{"formula": "Pt₂SiGe₃", "sg": "P3m1", "case": "lattice parameters set to Sn₂SiGe₃ values", "xc": "GGA-PBEsol", "remark": "doubtful: a control may not isolate what it is meant to, or may not be quite as described", "electronic density of states near the Fermi level (within about 0.2 eV) [states/eV per atom]": 0.389}